DFT results

fourth transition state in the aqueous cleavage of the Ge-O bond of Ge(OH)3-OGe(OH)3 (a cluster model of GeO2) by acid hydrolysis with H3O⁺, 4 further explicit waters, etchant at 1 mol/L, associative path; at this point: Ge-O breaks by ωB97M-V/SMD//B3LYP-D4 -> Ge-O Wiberg bond order (bond to the leaving group) 0.17, intrinsic atomic orbital charge on the central Ge 1.77 e, intrinsic atomic orbital charge on the leaving O -0.83 e
third intermediate in the aqueous cleavage of the Ge-O bond of Ge(OH)F2-OSiH3 (a cluster model of SiGe's oxide) by HCl, 3 further explicit waters, etchant at 1 mol/L, its parts already together, associative path; at this point: adduct by ωB97M-V/SMD//B3LYP-D4 -> Ge-O Wiberg bond order (bond to the leaving group) 0.36, intrinsic atomic orbital charge on the central Ge 1.65 e, intrinsic atomic orbital charge on the leaving O -0.82 e, Ge-Cl Wiberg bond order (new bond) 0.69
the fourth transition state in the aqueous cleavage of the Ge-O bond of Ge(OH)F2-OSiH3 (a cluster model of SiGe's oxide) by OH⁻, 3 further explicit waters, etchant at 1 mol/L, associative path; at this point: 2 H transfers by ωB97M-V/SMD//B3LYP-D4 -> Ge-O Wiberg bond order (bond to the leaving group) 0.41, intrinsic atomic orbital charge on the central Ge 1.74 e, intrinsic atomic orbital charge on the leaving O -0.92 e
first intermediate in the aqueous cleavage of the Ge-O bond of Ge(OH)F2-OSiH3 (a cluster model of SiGe's oxide) by OH⁻, 3 further explicit waters, etchant at 1 mol/L, associative path; at this point: adduct by ωB97M-V/SMD//B3LYP-D4 -> Ge-O Wiberg bond order (bond to the leaving group) 0.69, intrinsic atomic orbital charge on the central Ge 1.76 e, intrinsic atomic orbital charge on the leaving O -0.99 e
second intermediate in the aqueous cleavage of the Ge-O bond of Ge(OH)3-OGe(OH)3 (a cluster model of GeO2) by F⁻, 4 further explicit waters, etchant at 1 mol/L, associative path; at this point: adduct by ωB97M-V/SMD//B3LYP-D4 -> Ge-O Wiberg bond order (bond to the leaving group) 0.44, intrinsic atomic orbital charge on the central Ge 1.78 e, intrinsic atomic orbital charge on the leaving O -0.81 e, Ge-F Wiberg bond order (new bond) 0.50
second intermediate in the aqueous cleavage of the Ge-O bond of GeF3-OSi(OH)3 (a cluster model of a silicate of Ge) by HCl, 3 further explicit waters, etchant at 1 mol/L, its parts already together, associative path; at this point: adduct by ωB97M-V/SMD//B3LYP-D4 -> Ge-O Wiberg bond order (bond to the leaving group) 0.60, intrinsic atomic orbital charge on the central Ge 1.68 e, intrinsic atomic orbital charge on the leaving O -1.00 e, Ge-Cl Wiberg bond order (new bond) 0.70